Computed values

formula & space group & system & method & remark & result & lab value \\
\hline
hexagonal CrSi2 & - & (0001) surface, film 6.4 angstroms in thickness & DFT (PBE) & doubtful & average nearest-neighbor distance 2.418 Å; slab thickness between the outermost nuclei 4.350 Å; shortest interatomic distance 2.343 Å & - \\
Ge2SiN4 & P21/m & - & DFT (PBE) & - & cell volume per atom 12.0 Å³ per atom & - \\
CsCl-type CuSc & - & - & WC & - & density of electronic states g(E) within roughly 0.4 eV on either side of the Fermi level 0.830 states/eV per atom & - \\
ordered PbS0.5Te0.5 & C2/m & (010) surface, film 4.4 angstroms in thickness & DFT (PBEsol) & - & specific surface energy 0.23 J/m2 & - \\
ordered In0.5Ga0.5As & R3m & (11-20) surface, film 4.2 angstroms in thickness & r2SCAN meta-GGA & doubtful: it includes the strain energy of another functional's geometry & specific surface energy 0.47 J/m2 & - \\
ordered AlSe0.875S0.125 & Pm & - & DFT-LDA & - & calculated maximum gap around the Fermi energy 1.089 eV; calculated energy gap between occupied and unoccupied states 1.089 eV & - \\
Y3Na3Se5S & Cm & - & DFT (PBEsol) & - & direction-averaged hole mass m_h (harmonic mean) 0.444 m_0; G_VRH 27.18 GPa; VRH Young's modulus 67.10 GPa; highest Γ-point phonon frequency of the simulation cell 240.9 1/cm; formation energy referenced to the R-3m phases of NaYS2 and NaYSe2 2.749 meV per atom; Voigt-Reuss-Hill Poisson ratio ν_VRH 0.234 & - \\
OsO2 & P4_2/mnm & (001) surface, film 6.4 angstroms in thickness & MACE-MPA-0 (machine-learned potential) & - & specific surface energy 1.89 J/m2 & - \\
YLuO3 & P3m1 & - & SevenNet-0 (machine-learned potential) & - & cell volume per atom 13.3 Å³ per atom & - \\
θ-Al2O3 & C2/m & (100) surface, film 5.8 angstroms in thickness & PET-OMat-S (machine-learned potential) & - & specific surface energy 0.57 J/m2 & Al2O3 (phase not stated): mean surface energy = 0.905 J/m² (polycrystal) \\
ScN & - & (001) film, about 9 Å thick, with In for the outermost Sc & DFT-LDA & - & calculated min. direct gap 0.532 eV & - \\
NbLi4KO5 & P-1 & - & DFT (PBEsol) & - & cell volume per atom 10.8 Å³ per atom & - \\
Al2Hf5C3 & R-3m & neutral point defect V_Al, 30-atom cell, chemical potentials of the pure elements & PET-OMAD-S (machine-learned potential) & - & defect formation enthalpy ΔH_f 2.26 eV & - \\
B2 FeTi & - & - & DFT (PBE) & - & density of electronic states g(E) within roughly 0.4 eV on either side of the Fermi level 0.412 states/eV per atom & - \\
2H-SnS2 & P-3m1 & two-dimensional crystal, layer number N = 1 & HSE06@PBE & - & E_vac − E_CBM 4.94 eV & SnS2 (P-3m1): electron affinity = 4.2 eV \\
TiHfN & Cmmm & (010) surface, film 3.7 angstroms in thickness & DFT (PBE) & - & work function Φ 3.70 eV & - \\